[HISS] Sr2Hf(CN2)4 (Pmna): calculated HISS band gap = 4.58 eV, calculated HISS minimum direct gap minus fundamental gap = 0.09 eV